DFT results

hexagonal V$_{2}$S$_{3}$Se (P$\bar{6}$m2, no. 187), P-6m2 order with 20% unlike pairs / PBE+D3(BJ) / D(E) averaged from about 0.4 eV below to about 0.4 eV above E$_{F}$: 0.503 states/eV per atom / spin polarization P close to the Fermi level: -14.61 % / maximum site-projected spin moment: 0.767 μ_B / E − E(P3m1 ordering): 0.192 meV/atom
hexagonal Ga$_{2}$AlN$_{3}$ (P6$_{3}$mc, no. 186) / PET-OMAD-S (machine-learned potential) / E$_{form}$: -0.9 eV/atom
B1 rubidium iodide / RPBE / average high-frequency dielectric constant: 2.509 / isotropically averaged refractive index n(λ → ∞): 1.584 / linear birefringence (e-ray index minus o-ray index): 0.000 [measured: electronic permittivity 2.6 (NaCl type, infrared reflectivity oscillator fit), refractive index 1.647 (single crystal, at 589 nm, 298 K)]
Cd5S3Se2 (R3m) / GGA-PBE (remark: doubtful: it includes the strain energy of another functional's geometry) / E$_{form}$: -0.6 eV/atom